DFT-LDA run on GaBP2 [No. 115], at 4.5 GPa (remark: doubtful: the gap is so narrow that the bands may be crossed or inverted) finished: calculated band-gap energy = 0.1 eV